Relaxed structures from a DFT study of N on O's site near the interface of SiO2 on the polar faces of GaN

They can include metastable forms and reference structures, such as a clean host or a free molecule. Learned potentials proposed many of the starting structures, and made any amorphous part.

A periodic cell (Ga79H6N76O72Si33, charge +2, net moment 1 μB), relaxed in r2SCAN:
266
Lattice="11.4786 0 0 -0.4415 11.4701 0 0.483 -0.349 25.1699" pbc="T T T"
N 8.476 7.102 0.447
N 2.289 8.829 0.515
N 5.397 7.894 0.577
N 4.513 11.056 0.578
N 9.403 4.141 0.714
N 3.203 5.743 0.724
N 0.139 6.451 0.679
N 7.634 10.27 0.67
N 1.836 0.432 0.812
N 10.258 1.126 0.818
N 0.99 3.427 0.816
N 6.272 4.839 0.76
N 10.672 9.517 0.75
N 7.169 1.903 0.92
N 4.088 2.688 0.957
Ga 10.26 7.693 1.236
Ga 7.181 8.455 1.228
Ga 4.054 9.273 1.237
Ga 1.848 7.073 1.346
Ga 0.991 10.062 1.307
Ga 6.696 0.069 1.364
Ga 3.647 0.846 1.368
Ga 2.733 3.959 1.432
Ga 11.151 4.721 1.39
Ga 8.039 5.372 1.372
Ga 4.986 6.156 1.42
Ga 9.387 10.815 1.401
Ga 0.511 1.655 1.469
Ga 8.962 2.372 1.454
Ga 5.849 3.134 1.559
N 10.237 7.732 3.208
N 7.176 8.484 3.187
N 4.09 9.267 3.206
N 6.727 0.074 3.304
N 3.651 0.851 3.32
N 2.747 3.946 3.35
N 11.136 4.694 3.317
N 8.048 5.448 3.287
N 4.975 6.21 3.32
N 1.878 7.011 3.279
N 0.993 10.037 3.262
N 9.378 10.798 3.327
N 0.548 1.641 3.381
N 8.938 2.397 3.377
N 5.846 3.156 3.446
Ga 0.097 6.491 3.937
Ga 8.495 7.237 3.935
Ga 5.413 8.013 3.93
Ga 2.328 8.794 3.942
Ga 10.713 9.51 3.928
Ga 7.612 10.265 3.943
Ga 1.877 0.342 3.967
Ga 10.264 1.111 4.014
Ga 7.174 1.853 4.013
Ga 4.056 2.641 4.018
Ga 0.982 3.429 4.002
Ga 9.376 4.189 3.993
Ga 6.298 4.951 4.024
Ga 3.195 5.729 3.977
Ga 4.522 11.04 3.963
N 1.876 0.349 5.907
N 10.269 1.119 5.946
N 7.16 1.876 5.934
N 0.983 3.425 5.92
N 9.362 4.206 5.918
N 6.293 4.966 5.942
N 3.217 5.727 5.901
N 0.11 6.489 5.883
N 8.491 7.245 5.882
N 5.418 8.014 5.883
N 2.337 8.8 5.886
N 10.726 9.525 5.872
N 7.619 10.283 5.889
N 4.531 11.056 5.909
N 4.06 2.659 5.95
Ga 8.926 2.41 6.548
Ga 1.895 7.009 6.518
Ga 10.255 7.764 6.546
Ga 9.396 10.78 6.548
Ga 6.742 0.088 6.572
Ga 3.634 0.856 6.566
Ga 0.576 1.636 6.575
Ga 5.844 3.175 6.574
Ga 2.734 3.958 6.577
Ga 11.139 4.695 6.552
Ga 8.046 5.477 6.608
Ga 4.972 6.24 6.595
Ga 7.177 8.514 6.578
Ga 4.102 9.279 6.58
Ga 0.995 10.049 6.578
N 1.923 7.016 8.434
N 6.756 0.105 8.519
N 3.634 0.869 8.507
N 0.594 1.638 8.519
N 8.913 2.423 8.465
N 5.835 3.196 8.508
N 2.708 3.978 8.506
N 11.134 4.684 8.481
N 4.982 6.244 8.544
N 10.254 7.77 8.488
N 7.19 8.527 8.529
N 4.121 9.286 8.54
N 1.004 10.061 8.545
N 9.424 10.779 8.487
N 8.027 5.481 8.557
Ga 10.258 1.141 9.028
Ga 0.153 6.493 9.011
Ga 7.157 1.916 9.145
Ga 4.041 2.696 9.081
Ga 9.365 4.191 9.147
Ga 4.537 11.101 9.139
Ga 1.896 0.367 9.238
Ga 0.965 3.426 9.208
Ga 3.206 5.743 9.197
Ga 8.504 7.257 9.213
Ga 5.454 8.002 9.22
Ga 2.328 8.768 9.15
Ga 10.738 9.514 9.22
Ga 7.666 10.31 9.179
Ga 6.259 4.954 9.256
N 10.226 1.16 10.898
N 0.225 6.501 10.869
N 3.984 2.736 10.96
N 7.122 1.936 11.084
N 9.351 4.189 11.082
N 3.224 5.742 11.117
N 2.37 8.778 11.091
N 7.737 10.345 11.119
N 4.532 11.129 11.122
N 0.893 3.406 11.222
N 8.506 7.253 11.18
N 5.485 8.036 11.229
N 1.922 0.387 11.279
N 6.217 4.935 11.259
N 10.789 9.468 11.256
Ga 4.123 9.318 11.502
Ga 11.102 4.826 11.619
Ga 6.8 0.141 11.711
Ga 3.74 1.026 11.745
Ga 0.424 1.548 11.729
Ga 8.918 2.396 11.677
Ga 5.719 3.101 11.746
Ga 10.348 7.573 11.685
Ga 9.534 10.888 11.693
Ga 2.713 3.975 11.811
Ga 8.014 5.435 11.792
Ga 1.891 6.981 11.799
Ga 7.271 8.6 11.905
Ga 1.097 10.017 11.923
Ga 4.918 6.252 11.965
O 10.63 6.055 13.056
O 10.982 0.334 13.19
O 4.903 2.084 13.232
H 2.72 3.907 13.335
H 1.682 6.945 13.309
O 8.956 1.995 13.443
O 6.673 -0.151 13.457
O 8.181 5.35 13.586
O 7.431 8.946 13.692
O 1.515 9.8 13.663
O 4.853 6.414 13.783
Si 9.85 0.94 14.267
Si 9.614 5.601 14.257
Si 7.104 10.367 14.415
Si 4.996 2.476 14.833
O 8.534 11.126 14.762
O 6.094 3.69 14.899
O 10.154 4.256 14.945
O 3.224 8.13 14.909
Si 2.433 9.54 14.946
O 3.582 10.7 14.963
Si 3.984 6.715 15.113
O 2.858 5.538 15.285
O 9.673 6.839 15.303
O 3.558 2.966 15.388
O 10.617 1.7 15.472
O 5.49 1.247 15.748
O 1.017 3.54 15.653
O 6.135 10.265 15.727
Si 10.932 3.232 15.918
Si 2.517 4.089 15.916
Si 4.782 11.13 15.97
O 7.426 5.872 16.087
Si 6.818 4.346 16.194
O 1.579 9.615 16.309
O 4.841 6.816 16.532
Si 8.576 6.981 16.468
O 7.941 3.319 16.729
O 8.236 8.561 16.668
O 10.539 9.925 16.886
O 5.67 4.482 17.342
O 10.406 3.404 17.462
O 2.593 4.259 17.504
Si 0.541 9.649 17.513
Si 9.055 9.694 17.501
O 4.27 10.881 17.489
O 8.138 11.014 17.699
Si 5.328 5.988 17.862
O 9.174 6.544 17.915
Si 8.885 3.249 18.05
O 0.586 8.241 18.336
O 0.956 10.838 18.556
O 6.654 6.473 18.729
O 8.668 1.869 18.849
Si 2.776 4.986 18.908
O 4.11 5.911 18.923
Si 4.921 -0.065 18.997
Si 8.051 0.389 18.991
O 9.396 9.237 19.035
O 6.457 0.407 19.142
O 8.422 4.405 19.108
Si 8.191 6.011 19.087
O 4 1.249 19.279
O 1.521 5.927 19.299
Si 1.048 7.425 19.651
O 2.923 3.755 19.927
O 4.106 10.168 20.01
Si 1.214 -0.064 20.061
O 1.576 1.511 20.179
Si 3.059 2.187 20.21
O 2.288 8.205 20.351
Si 9.441 10.154 20.372
O 8.17 11.146 20.355
O 8.658 6.612 20.528
O 10.742 11.096 20.54
O 11.272 7.273 20.697
Si 2.948 9.55 20.961
O 1.786 10.67 21.098
Si 9.8 7.451 21.311
O 9.414 9.007 21.511
O 3.764 2.256 21.671
O 5.396 0.218 22.312
O 3.461 9.159 22.487
Si 4.684 1.577 22.757
O 9.788 6.916 22.896
O 7.471 9.022 23.333
O 1.356 7.567 23.406
N 6.13 8.934 23.436
O 5.725 2.62 23.494
O 11.128 4.598 23.535
O 2.437 4.965 23.506
O 7.176 6.652 23.49
O 1.056 1.027 23.644
O 9.744 2.261 23.583
O 9.652 10.658 23.639
O 8.524 4.643 23.711
O 5.258 5.376 23.659
O 4.014 7.243 23.835
Si 2.518 8.611 23.779
Ga 5.402 10.754 23.78
O 7.546 0.037 23.916
O 3.647 0.998 23.924
Ga 0.859 5.893 23.898
Si 8.686 6.36 23.907
O 1.714 10.073 23.896
Ga 10.788 0.834 24.026
Ga 6.58 4.113 24.049
Si 5.728 7.236 23.995
Si 9.926 3.742 24.11
Si 8.176 10.362 24.123
Si 2.275 0.176 24.218
Si 3.709 5.6 24.159
H 11.153 9.24 24.899
H 1.492 3.041 24.963
H 7.632 1.499 25.066
H 4.651 2.355 25.114

A periodic cell (Ga79H6N76O72Si33, charge +2, net moment 1 μB), relaxed in r2SCAN:
266
Lattice="11.4786 0 0 -0.4415 11.4701 0 0.483 -0.349 25.1699" pbc="T T T"
N 8.519 7.096 0.479
N 2.334 8.809 0.496
N 3.325 5.781 0.61
N 9.454 4.128 0.698
N 6.315 4.831 0.716
N 0.192 6.447 0.671
N 5.503 8.032 0.705
N 7.643 10.256 0.705
N 1.886 0.449 0.788
N 10.283 1.104 0.795
N 1.047 3.439 0.785
N 10.709 9.511 0.758
N 4.491 11.036 0.781
N 7.204 1.889 0.886
N 4.125 2.668 0.924
Ga 10.318 7.68 1.24
Ga 2.808 4.006 1.35
Ga 1.922 7.04 1.278
Ga 1.028 10.065 1.296
Ga 6.746 0.083 1.391
Ga 0.536 1.665 1.432
Ga 8.999 2.364 1.425
Ga 11.197 4.72 1.368
Ga 8.08 5.347 1.364
Ga 5.061 6.185 1.367
Ga 7.273 8.466 1.359
Ga 4.036 9.217 1.368
Ga 9.418 10.809 1.395
Ga 3.613 0.898 1.473
Ga 5.884 3.133 1.53
N 1.925 7.008 3.241
N 10.279 7.729 3.214
N 6.752 0.073 3.321
N 2.791 3.96 3.295
N 11.172 4.692 3.3
N 8.086 5.443 3.283
N 5.026 6.219 3.289
N 7.233 8.488 3.277
N 4.113 9.252 3.3
N 1.029 10.041 3.256
N 9.407 10.798 3.327
N 3.67 0.865 3.382
N 0.577 1.644 3.355
N 8.965 2.393 3.357
N 5.878 3.156 3.424
Ga 3.241 5.736 3.949
Ga 0.147 6.486 3.919
Ga 10.743 9.509 3.926
Ga 1.885 0.343 3.986
Ga 10.295 1.116 4.003
Ga 7.203 1.862 4.012
Ga 4.088 2.671 4.02
Ga 1.027 3.434 3.971
Ga 9.415 4.182 3.981
Ga 6.332 4.953 4.008
Ga 8.55 7.22 3.963
Ga 5.453 7.997 3.969
Ga 2.338 8.778 3.965
Ga 7.651 10.279 3.98
Ga 4.548 11.042 3.998
N 1.893 0.351 5.918
N 10.294 1.124 5.939
N 7.184 1.88 5.934
N 4.086 2.67 5.95
N 1.015 3.428 5.898
N 9.39 4.205 5.91
N 6.32 4.968 5.932
N 3.247 5.731 5.883
N 0.142 6.489 5.872
N 8.525 7.24 5.902
N 5.447 8.012 5.911
N 2.352 8.799 5.904
N 10.751 9.527 5.873
N 7.645 10.291 5.916
N 4.555 11.061 5.934
Ga 8.952 2.413 6.547
Ga 11.167 4.696 6.54
Ga 1.921 7.004 6.522
Ga 6.767 0.097 6.588
Ga 3.652 0.866 6.569
Ga 0.597 1.646 6.575
Ga 5.87 3.182 6.575
Ga 2.757 3.967 6.572
Ga 8.073 5.472 6.611
Ga 4.998 6.235 6.6
Ga 10.289 7.762 6.551
Ga 7.208 8.514 6.593
Ga 4.122 9.277 6.592
Ga 1.014 10.051 6.593
Ga 9.426 10.787 6.558
N 1.94 7.017 8.44
N 6.773 0.11 8.531
N 3.647 0.875 8.508
N 0.61 1.645 8.521
N 8.93 2.426 8.466
N 5.852 3.201 8.507
N 2.723 3.985 8.501
N 11.151 4.687 8.474
N 4.998 6.244 8.547
N 10.275 7.773 8.492
N 7.21 8.531 8.541
N 9.443 10.784 8.495
N 8.043 5.481 8.562
N 4.135 9.288 8.55
N 1.02 10.066 8.557
Ga 10.275 1.146 9.034
Ga 0.169 6.493 9.018
Ga 7.172 1.921 9.149
Ga 4.055 2.702 9.077
Ga 9.383 4.193 9.15
Ga 4.55 11.107 9.143
Ga 1.911 0.373 9.245
Ga 0.981 3.433 9.208
Ga 3.222 5.746 9.201
Ga 8.523 7.259 9.217
Ga 5.47 8.004 9.225
Ga 2.343 8.77 9.161
Ga 10.754 9.517 9.23
Ga 7.684 10.315 9.189
Ga 6.273 4.957 9.261
N 10.236 1.166 10.904
N 0.23 6.503 10.879
N 3.99 2.742 10.954
N 7.127 1.941 11.088
N 9.359 4.192 11.088
N 3.23 5.748 11.12
N 2.38 8.785 11.105
N 7.745 10.351 11.129
N 4.538 11.137 11.12
N 0.9 3.413 11.223
N 8.514 7.257 11.183
N 5.493 8.039 11.23
N 1.93 0.391 11.291
N 6.219 4.942 11.266
N 10.795 9.47 11.259
Ga 4.135 9.326 11.506
Ga 11.107 4.831 11.632
Ga 6.806 0.145 11.716
Ga 0.433 1.554 11.732
Ga 8.923 2.399 11.682
Ga 5.722 3.106 11.744
Ga 10.354 7.578 11.694
Ga 9.541 10.892 11.703
Ga 3.751 1.034 11.756
Ga 2.721 3.979 11.808
Ga 8.018 5.441 11.79
Ga 1.899 6.985 11.806
Ga 7.276 8.603 11.911
Ga 1.099 10.019 11.934
Ga 4.919 6.262 11.976
O 10.62 6.06 13.071
O 10.959 0.323 13.203
O 4.883 2.074 13.225
H 2.732 3.902 13.329
H 1.682 6.943 13.314
O 8.927 1.976 13.442
O 6.642 -0.166 13.455
O 8.161 5.363 13.585
O 7.403 8.936 13.702
O 1.453 9.78 13.684
O 4.811 6.464 13.79
Si 9.818 0.924 14.273
Si 9.592 5.601 14.264
Si 7.068 10.356 14.423
Si 4.957 2.47 14.828
O 8.496 11.116 14.771
O 6.041 3.697 14.892
O 10.116 4.241 14.934
O 3.546 10.691 14.941
O 3.144 8.123 14.969
Si 2.379 9.546 14.967
Si 3.928 6.715 15.122
O 2.817 5.517 15.243
O 9.64 6.821 15.331
O 3.512 2.946 15.376
O 10.574 1.685 15.483
O 0.972 3.52 15.631
O 5.456 1.241 15.739
O 6.088 10.258 15.73
Si 10.889 3.22 15.915
Si 2.47 4.077 15.891
Si 4.734 11.127 15.963
O 7.368 5.873 16.087
Si 6.762 4.348 16.193
O 1.537 9.683 16.335
Si 8.524 6.971 16.479
O 4.77 6.79 16.55
O 7.893 3.321 16.712
O 8.191 8.553 16.673
O 10.486 9.93 16.878
O 5.615 4.462 17.344
O 10.356 3.399 17.457
O 2.536 4.273 17.471
Si 0.483 9.68 17.527
Si 9.008 9.69 17.5
O 4.191 10.893 17.473
O 8.081 11.002 17.693
Si 5.248 5.957 17.88
O 9.099 6.537 17.936
Si 8.831 3.241 18.037
O 0.538 8.264 18.334
O 0.846 10.869 18.592
O 6.575 6.445 18.745
O 8.603 1.857 18.828
Si 2.672 4.971 18.895
O 4.025 5.872 18.937
Si 4.845 -0.086 18.994
Si 7.98 0.382 18.971
O 9.36 9.25 19.04
O 6.387 0.381 19.108
O 8.359 4.384 19.102
Si 8.113 5.986 19.098
O 3.917 1.213 19.318
O 1.405 5.91 19.262
Si 0.964 7.413 19.639
O 2.757 3.718 19.887
O 4.036 10.097 19.957
Si 1.149 -0.097 20.125
O 1.544 1.461 20.325
Si 3.008 2.186 20.253
O 2.24 8.124 20.345
O 8.095 11.151 20.348
Si 9.358 10.147 20.389
O 8.584 6.574 20.543
O 10.678 11.053 20.629
O 11.18 7.323 20.689
Si 2.901 9.472 20.933
O 1.728 10.573 21.1
Si 9.703 7.449 21.314
O 9.22 8.986 21.514
O 3.817 2.405 21.652
O 5.406 0.333 21.902
O 3.462 9.121 22.457
Si 4.749 1.607 22.655
O 9.72 6.941 22.904
Ga 5.658 10.801 23.177
O 5.131 4.772 23.327
O 2.541 5.21 23.42
O 1.387 7.659 23.446
O 5.946 2.328 23.518
O 11.188 4.638 23.548
O 9.822 2.246 23.566
O 7.138 6.604 23.636
O 6.807 9.084 23.566
O 1.039 1.046 23.671
O 8.575 4.621 23.706
O 4.543 7.196 23.745
O 9.607 10.493 23.697
O 7.674 0.037 23.782
O 3.683 0.993 23.781
Si 2.503 8.757 23.792
Ga 0.947 5.947 23.888
Si 8.693 6.308 23.949
O 1.644 10.14 23.864
Ga 10.759 0.729 23.994
Ga 6.575 3.993 24.004
Si 3.962 5.608 23.982
Si 9.997 3.735 24.085
Si 6.047 7.685 24.137
Si 8.092 10.213 24.145
Si 2.314 0.229 24.185
N 4.575 10.359 24.651
H 1.511 3.046 24.932
H 11.176 9.231 24.906
H 7.649 1.484 25.031
H 4.697 2.254 25.081

A periodic cell (Ga79H6N76O72Si33, charge +2, net moment 1 μB), relaxed in r2SCAN:
266
Lattice="11.4786 0 0 -0.4415 11.4701 0 0.483 -0.349 25.1699" pbc="T T T"
N 2.337 8.877 0.443
N 8.489 7.145 0.549
N 9.42 4.198 0.716
N 6.282 4.89 0.743
N 3.283 5.814 0.651
N 0.161 6.516 0.68
N 5.468 8.085 0.657
N 1.899 0.485 0.792
N 10.328 1.194 0.82
N 7.207 1.922 0.848
N 1.039 3.502 0.806
N 10.719 9.577 0.77
N 7.725 10.376 0.808
N 4.108 2.741 0.916
N 4.55 11.134 1.018
Ga 8.048 5.42 1.343
Ga 1.905 7.078 1.282
Ga 10.272 7.738 1.26
Ga 7.264 8.538 1.341
Ga 4.079 9.306 1.295
Ga 1.033 10.117 1.321
Ga 6.803 0.134 1.427
Ga 3.647 0.963 1.447
Ga 8.997 2.436 1.415
Ga 2.793 4.056 1.387
Ga 11.162 4.773 1.366
Ga 5.046 6.237 1.364
Ga 0.568 1.731 1.454
Ga 5.882 3.187 1.512
Ga 9.466 10.908 1.455
N 1.916 7.064 3.241
N 10.271 7.787 3.233
N 2.788 4.009 3.323
N 11.168 4.743 3.308
N 8.076 5.495 3.29
N 5.014 6.277 3.293
N 7.218 8.548 3.278
N 4.107 9.315 3.259
N 1.034 10.09 3.265
N 6.779 0.137 3.364
N 3.667 0.925 3.381
N 0.589 1.696 3.373
N 8.966 2.444 3.357
N 5.879 3.2 3.417
N 9.434 10.859 3.373
Ga 0.137 6.536 3.92
Ga 10.751 9.554 3.948
Ga 1.896 0.397 3.991
Ga 10.302 1.181 4.019
Ga 7.209 1.923 4.025
Ga 4.094 2.72 4.023
Ga 1.023 3.49 3.984
Ga 9.402 4.239 3.976
Ga 6.327 5.003 3.998
Ga 3.239 5.79 3.95
Ga 8.531 7.268 3.958
Ga 5.447 8.056 3.955
Ga 2.35 8.83 3.956
Ga 7.664 10.325 3.99
Ga 4.556 11.1 3.982
N 1.897 0.389 5.926
N 7.187 1.925 5.948
N 1.014 3.468 5.911
N 9.388 4.244 5.915
N 6.315 5.006 5.932
N 3.244 5.772 5.887
N 0.14 6.529 5.876
N 8.52 7.281 5.907
N 5.444 8.055 5.907
N 2.358 8.837 5.899
N 10.756 9.565 5.893
N 7.652 10.328 5.93
N 4.557 11.099 5.929
N 10.298 1.168 5.957
N 4.09 2.708 5.957
Ga 11.164 4.735 6.541
Ga 1.919 7.042 6.518
Ga 6.77 0.135 6.585
Ga 3.659 0.903 6.568
Ga 0.601 1.684 6.58
Ga 8.954 2.454 6.556
Ga 5.871 3.223 6.579
Ga 2.76 4.005 6.569
Ga 8.069 5.51 6.605
Ga 4.997 6.276 6.591
Ga 10.285 7.797 6.552
Ga 7.206 8.552 6.594
Ga 4.125 9.317 6.588
Ga 1.021 10.087 6.593
Ga 9.429 10.827 6.564
N 1.938 7.042 8.438
N 6.775 0.135 8.533
N 3.652 0.902 8.512
N 0.613 1.67 8.529
N 8.931 2.449 8.476
N 5.855 3.225 8.517
N 2.728 4.01 8.502
N 11.151 4.713 8.478
N 4.999 6.271 8.545
N 10.273 7.797 8.497
N 7.209 8.556 8.55
N 9.443 10.811 8.506
N 8.044 5.505 8.564
N 4.138 9.313 8.551
N 1.024 10.091 8.559
Ga 10.278 1.172 9.04
Ga 0.168 6.519 9.017
Ga 4.058 2.728 9.081
Ga 9.383 4.216 9.148
Ga 4.555 11.13 9.14
Ga 1.916 0.396 9.239
Ga 7.174 1.942 9.153
Ga 0.986 3.461 9.201
Ga 3.224 5.771 9.192
Ga 8.522 7.281 9.216
Ga 5.47 8.025 9.224
Ga 2.345 8.792 9.152
Ga 10.754 9.54 9.224
Ga 7.683 10.34 9.194
Ga 6.274 4.982 9.257
N 10.241 1.179 10.916
N 0.229 6.516 10.881
N 3.992 2.755 10.963
N 7.13 1.945 11.099
N 9.362 4.198 11.085
N 3.232 5.762 11.11
N 2.38 8.792 11.095
N 7.743 10.362 11.143
N 4.54 11.146 11.117
N 0.909 3.429 11.22
N 8.515 7.265 11.192
N 5.49 8.045 11.242
N 1.933 0.402 11.295
N 6.22 4.951 11.266
N 10.794 9.481 11.253
Ga 4.134 9.337 11.494
Ga 11.111 4.838 11.624
Ga 6.8 0.152 11.735
Ga 0.444 1.574 11.709
Ga 8.925 2.408 11.692
Ga 5.726 3.112 11.737
Ga 10.355 7.59 11.686
Ga 9.542 10.899 11.707
Ga 3.754 1.041 11.753
Ga 2.726 3.998 11.807
Ga 8.021 5.444 11.784
Ga 1.901 6.995 11.798
Ga 7.274 8.61 11.912
Ga 1.098 10.026 11.913
Ga 4.915 6.262 11.974
O 10.633 6.03 13.08
O 10.929 0.286 13.22
O 4.889 2.006 13.216
H 2.742 3.944 13.331
H 1.692 6.928 13.307
O 8.911 1.96 13.451
O 6.164 11.269 13.471
O 8.174 5.302 13.576
O 7.385 8.915 13.713
O 1.474 9.74 13.654
O 4.774 6.37 13.801
Si 9.795 0.899 14.28
Si 9.598 5.566 14.258
Si 7.044 10.331 14.434
Si 4.949 2.384 14.818
O 8.457 11.106 14.796
O 6.05 3.594 14.897
Si 2.368 9.472 14.945
O 10.115 4.23 14.986
O 3.127 8.048 14.979
O 3.531 10.616 14.989
Si 3.917 6.645 15.14
O 3.488 2.862 15.313
O 9.61 6.809 15.302
O 2.816 5.449 15.364
O 10.556 1.656 15.493
O 0.963 3.478 15.696
O 5.403 1.173 15.789
O 6.074 10.212 15.757
Si 10.875 3.182 15.946
Si 2.484 3.971 15.929
Si 4.712 11.053 16.001
O 7.366 5.784 16.067
Si 6.768 4.258 16.19
O 1.495 9.605 16.291
Si 8.498 6.908 16.454
O 4.787 6.752 16.552
O 7.884 3.231 16.744
O 8.129 8.481 16.676
O 10.43 9.857 16.812
O 5.612 4.394 17.329
O 10.346 3.333 17.494
O 2.652 3.997 17.522
Si 0.423 9.615 17.455
Si 8.967 9.623 17.473
O 4.175 10.788 17.541
O 8.068 10.953 17.69
Si 5.253 5.89 17.861
O 9.096 6.456 17.894
Si 8.822 3.175 18.072
O 0.489 8.192 18.259
O 0.803 10.84 18.484
O 6.57 6.394 18.72
O 8.604 1.79 18.88
Si 2.72 4.818 18.885
O 4.027 5.782 18.913
Si 4.868 -0.109 19.016
Si 8.003 0.306 18.995
O 9.356 9.183 18.999
O 6.401 0.303 19.131
O 8.345 4.333 19.116
O 1.407 5.759 19.079
Si 8.11 5.94 19.074
O 3.932 1.135 19.4
Si 0.921 7.237 19.481
Si 1.079 -0.104 20.005
O 2.832 3.663 19.999
O 2.245 7.954 20.155
O 4.1 10.039 20.15
O 1.581 1.396 20.33
Si 3.05 2.122 20.375
Si 9.379 10.069 20.358
O 8.048 10.993 20.351
O 8.565 6.6 20.477
O 10.601 11.127 20.48
O 11.214 7.107 20.581
Si 2.709 9.314 20.803
O 1.581 10.412 20.938
Si 9.771 7.328 21.276
O 9.477 8.917 21.475
O 3.84 2.239 21.786
O 5.64 0.365 21.895
Ga 4.985 10.107 22.027
O 3.332 9.057 22.335
Si 4.919 1.517 22.755
O 9.764 6.696 22.786
O 5.035 4.679 23.409
O 1.3 7.635 23.383
N 5.89 9.252 23.352
O 2.435 5.134 23.483
O 9.742 2.334 23.598
O 6.054 2.351 23.562
O 11.183 4.574 23.564
O 6.971 6.593 23.617
O 9.406 10.933 23.596
O 1.134 1.085 23.658
O 8.479 4.694 23.73
O 4.33 7.125 23.735
O 3.877 0.738 23.824
Si 2.407 8.681 23.814
O 1.703 10.146 23.82
O 6.735 10.327 23.821
Ga 0.849 5.922 23.902
Si 8.6 6.804 23.933
O 8.499 8.457 23.894
Ga 10.814 0.938 24.032
Ga 6.648 4.127 23.975
Si 3.862 5.527 24.026
Si 9.868 3.849 24.085
Si 5.842 7.686 24.074
Si 2.373 0.232 24.202
Si 8.306 9.985 24.218
H 11.188 9.29 24.919
H 7.622 1.587 24.995
H 1.511 3.125 24.952
H 4.706 2.372 25.074
